DFT results

* tetragonal Ba₂RuRhGe₂ (P-4m2): PET-MAD-S 1.6 (machine-learned potential) (remark: without LO-TO splitting) highest zone-center phonon frequency 241 cm⁻¹
* cubic ZrNi₄Ag (F-43m), +2.4% biaxial strain in the (001) plane: MN12-SX density of states within about 0.2 eV of the Fermi level 0.326 states/eV per atom